DFT results

| Formula | Space group | Theory | ρ [g/cm³] | Energy above the convex hull of competing phases [meV/atom] | measured |
|---|---|---|---|---|---|
| GaI3 | P21/c, No. 14 | r2SCAN+D4 | 4.48 | -132 | density = 4.5 g/cm³ (monoclinic, 298 K) |